Simulation summary

crystal, symmetry, functional, result
AlSi2C2N, P3m1, DFT (r2SCAN), density 3.23 g/cm³; energy above competing phases 41 meV/atom; cohesive energy 6.19 eV/atom
Cu5S3, R-3m, DFT (PBEsol), density 5.37 g/cm³; energy above competing phases 63 meV/atom; states at Fermi level 0.28 per eV per atom
Ti2CBi, R-3m, DFT (r2SCAN), density 8.15 g/cm³; cohesive energy 5.41 eV/atom; states at Fermi level 0.684 per eV per atom
SrMg3Rh2, P6/mmm, DFT (r2SCAN), density 4.84 g/cm³; energy above competing phases 68 meV/atom; cohesive energy 3.28 eV/atom; states at Fermi level 0.34 per eV per atom